Calculated properties

crystal, symmetry, functional, average DOS within approximately ±0.2 eV of the Fermi level [states/eV per atom]
ILa2O4Yb, #123, SCAN, 0.624